According to Boltzmann equation in r²SCAN, with Te's mass set to 16, K2ZnTe2 (space group Ibam, #72) (temperature: 300, mass of: Te, mass: 16.0) has an average lattice thermal conductivity at room temperature (BTE, r2SCAN) with the atomic mass of one element changed of 1.62 W/m-K, a phonon thermal conductivity κph in the highest-κ direction at room temperature, from the Boltzmann equation with r2SCAN and a modified mass for one element of 2.24 W/m-K, a smallest principal component of the lattice thermal conductivity tensor at room temperature from the Boltzmann transport equation with r²SCAN and a modified mass for one element of 1.16 W/m-K, a ratio of maximum to minimum directional lattice thermal conductivity at room temperature from the Boltzmann transport equation with r2SCAN and an altered atomic mass for one element of 1.93, an isotopically pure average lattice thermal conductivity at room temperature (r2SCAN, BTE, one element's mass changed) of 1.63 W/m-K and a mean fractional linewidth ⟨Γ/ω⟩ at room temperature from the phonon BTE (r2SCAN, one element assigned a different mass) of 4.4 %. At the Boltzmann equation in r²SCAN, with Rb's mass set to 23 level, Rb2PoO3 (space group P21/c, #14) (temperature: 300, mass of: Rb, mass: 23.0) shows an average lattice thermal conductivity at room temperature (BTE, r2SCAN) with the atomic mass of one element changed of 1.11 W/m-K, a phonon thermal conductivity κph in the highest-κ direction at room temperature, from the Boltzmann equation with r2SCAN and a modified mass for one element of 1.23 W/m-K, a smallest principal component of the lattice thermal conductivity tensor at room temperature from the Boltzmann transport equation with r²SCAN and a modified mass for one element of 0.91 W/m-K, a ratio of maximum to minimum directional lattice thermal conductivity at room temperature from the Boltzmann transport equation with r2SCAN and an altered atomic mass for one element of 1.35, an isotopically pure average lattice thermal conductivity at room temperature (r2SCAN, BTE, one element's mass changed) of 1.12 W/m-K and a mean fractional linewidth ⟨Γ/ω⟩ at room temperature from the phonon BTE (r2SCAN, one element assigned a different mass) of 4.5 %. At the Boltzmann equation in r²SCAN, with O's mass set to 8 level, LaZnPO (space group P4/nmm, #129) (temperature: 300, grain: 20, mass of: O, mass: 8.0) shows an average lattice thermal conductivity at room temperature (BTE, r2SCAN) with the atomic mass of one element changed of 8.83 W/m-K, a phonon thermal conductivity κph in the highest-κ direction at room temperature, from the Boltzmann equation with r2SCAN and a modified mass for one element of 11.33 W/m-K, a smallest principal component of the lattice thermal conductivity tensor at room temperature from the Boltzmann transport equation with r²SCAN and a modified mass for one element of 3.84 W/m-K, a ratio of maximum to minimum directional lattice thermal conductivity at room temperature from the Boltzmann transport equation with r2SCAN and an altered atomic mass for one element of 2.95, an isotopically pure average lattice thermal conductivity at room temperature (r2SCAN, BTE, one element's mass changed) of 8.98 W/m-K and a mean fractional linewidth ⟨Γ/ω⟩ at room temperature from the phonon BTE (r2SCAN, one element assigned a different mass) of 1.8 %.